Computed values

LAK on r2SCAN geometries predicts that an O atom (bonded to 1 In and 2 Ga; 3.08 Å from the defect) at an O vacancy (charge +2; the missing O was bonded to 2 Ga and 1 Zn; nearest metals Ga at 1.8 Å, Zn at 1.9 Å, Ga at 2.7 Å, In at 3.1 Å and Zn at 3.1 Å) in amorphous In-Ga-Zn oxide (In:Ga:Zn = 1:3:6) (remark: such values missed their lab check; a learned potential made the glass) has an oxygen-17 quadrupolar coupling C_Q of 3.18 MHz.

HSE06 on r2SCAN geometries predicts that an O atom (bonded to 1 In and 2 Ga; 2.95 Å from the defect) at interstitial H (charge -1; as H on metal; nearest metals In at 1.7 Å, Ga at 2.3 Å, Ga at 2.7 Å, Ga at 2.9 Å and Ga at 3.0 Å) in amorphous In-Ga mixed oxide with a molar In-to-Ga ratio of 1:5 (remark: such values missed their lab check; a learned potential made the glass; usually not the lowest form at this charge; includes a lasting rearrangement of the glass; the sign means little, as η is near 1) has an oxygen-17 quadrupolar coupling C_Q of 6.14 MHz.

DFT (r2SCAN) predicts that an O atom (bonded to 3 Ga; 3.32 Å from the defect) at an O vacancy (charge 0; the missing O was bonded to 2 Ga and 1 Zn; nearest metals Zn at 1.6 Å, Ga at 1.7 Å, Ga at 1.7 Å, Ga at 3.2 Å and Ga at 3.7 Å) in amorphous Ga-Zn oxide (Ga:Zn = 5:1) (remark: such values missed their lab check; a learned potential made the glass) has an oxygen-17 quadrupolar coupling C_Q of 4.78 MHz and a quadrupolar asymmetry of 0.54.

HSE06 on r2SCAN geometries predicts that an O atom (bonded to 2 Ga and 1 Zn; 1.91 Å from the defect) at interstitial H (charge -1; as a hydroxyl; nearest metals Zn at 2.3 Å, Zn at 2.4 Å, Ga at 2.6 Å, Zn at 2.8 Å and Ga at 3.1 Å) in amorphous In-Ga-Zn-O (In:Ga:Zn = 1:2:1) (remark: such values missed their lab check; a learned potential made the glass; metals trap two of the electrons, and in HSE06 such forms are almost never as stable as charge +1) has an oxygen-17 quadrupolar coupling C_Q of -4.14 MHz.

HSE06 on r2SCAN geometries gives an O atom (bonded to 2 In and 2 Zn; 3.37 Å from the defect) at interstitial H (charge +1; as a hydroxyl; nearest metals Ga at 2.5 Å, In at 2.6 Å, In at 2.6 Å, In at 2.9 Å and In at 3.1 Å) in amorphous In-Ga-Zn-O (In:Ga:Zn = 5:1:3) (remark: such values missed their lab check; a learned potential made the glass) an oxygen-17 quadrupolar coupling C_Q of 2.65 MHz.

DFT (r2SCAN) gives an O atom (bonded to 1 In and 2 Ga; 2.79 Å from the defect) at an O vacancy (charge +2; the missing O was bonded to 3 Ga; nearest metals Ga at 2.0 Å, Ga at 2.1 Å, Ga at 2.2 Å, In at 3.2 Å and Ga at 3.7 Å) in amorphous In-Ga oxide (In:Ga = 1:2) (remark: such values missed their lab check; a learned potential made the glass; includes a lasting rearrangement of the glass) an oxygen-17 quadrupolar coupling C_Q of 4.45 MHz and a quadrupolar asymmetry of 0.51.

HSE06 on r2SCAN geometries gives an O atom (bonded to 2 Ga and 2 Zn; 2.99 Å from the defect) at an O vacancy (charge 0; the missing O was bonded to 3 Ga; nearest metals Ga at 1.4 Å, Ga at 1.7 Å, Ga at 2.4 Å, Zn at 3.4 Å and Zn at 3.7 Å) in amorphous Ga-Zn oxide (Ga:Zn = 1:2) (remark: such values missed their lab check; a learned potential made the glass; includes a lasting rearrangement of the glass) an oxygen-17 quadrupolar coupling C_Q of -3.52 MHz.

HSE06 on r2SCAN geometries predicts that an O atom (bonded to 2 In and 2 Zn; 3.25 Å from the defect) at an O vacancy (charge 0; the missing O was bonded to 1 In, 1 Ga and 1 Zn; nearest metals Zn at 1.5 Å, Ga at 1.7 Å, In at 2.5 Å, In at 3.1 Å and Ga at 3.4 Å) in amorphous In-Ga-Zn-O (In:Ga:Zn = 3:2:1) (remark: such values missed their lab check; a learned potential made the glass) has an oxygen-17 quadrupolar coupling C_Q of -1.93 MHz.

LAK on r2SCAN geometries gives an O atom (bonded to 2 Ga and 1 Zn; 2.72 Å from the defect) at interstitial H (charge -1; as H on metal; nearest metals Ga at 1.5 Å, Ga at 2.5 Å, Ga at 2.8 Å, Ga at 3.0 Å and Ga at 3.1 Å) in amorphous Ga-Zn mixed oxide with a molar Ga-to-Zn ratio of 2:1 (remark: such values missed their lab check; a learned potential made the glass; usually not the lowest form at this charge) an oxygen-17 quadrupolar coupling C_Q of 6.18 MHz.

LAK on r2SCAN geometries gives an O atom (bonded to 2 In and 1 Ga; 3.92 Å from the defect) at interstitial H (charge +1; as a hydroxyl; nearest metals In at 2.5 Å, Ga at 2.7 Å, In at 2.7 Å, In at 2.8 Å and Ga at 2.9 Å) in amorphous In-Ga mixed oxide with a molar In-to-Ga ratio of 1:1 (remark: such values missed their lab check; a learned potential made the glass) an oxygen-17 quadrupolar coupling C_Q of 4.69 MHz.

LAK on r2SCAN geometries predicts that an O atom (bonded to 4 In; 3.64 Å from the defect) at interstitial H (charge -1; as H on metal; nearest metals In at 1.9 Å, In at 2.0 Å, In at 2.3 Å, Ga at 3.2 Å and In at 3.3 Å) in amorphous In-Ga mixed oxide with a molar In-to-Ga ratio of 2:1 (remark: such values missed their lab check; a learned potential made the glass; usually not the lowest form at this charge) has an oxygen-17 quadrupolar coupling C_Q of -1.55 MHz.

HSE06 on r2SCAN geometries predicts that an O atom (bonded to 3 In and 1 Zn; 2.94 Å from the defect) at interstitial H (charge +1; as a hydroxyl; nearest metals Zn at 2.3 Å, Zn at 2.3 Å, In at 2.5 Å, In at 2.6 Å and In at 2.7 Å) in amorphous In-Zn oxide (In:Zn = 5:1) (remark: such values missed their lab check; a learned potential made the glass; the sign means little, as η is near 1) has an oxygen-17 quadrupolar coupling C_Q of 2.93 MHz.